First-principles data

Crystal; Case; Theory; Remark; Nuclear quadrupole coupling constant C_Q of ¹⁷O [MHz]
amorphous InGaZnO4 (cooled at 270 K/ps); O atom (bonded to 1 In, 2 Ga and 1 Zn at 1.91 to 2.23 Å), defect-free, quenched sample 7; HSE06 on r2SCAN geometries; "such values missed their lab check; a learned potential made the glass"; -2.09
Ga2O3 in the amorphous state; O atom (bonded to 3 Ga at 1.80 to 1.96 Å), defect-free, melt-quenched sample 2; r2SCAN with semicore states; "such values missed their lab check; a learned potential made the glass"; 5.01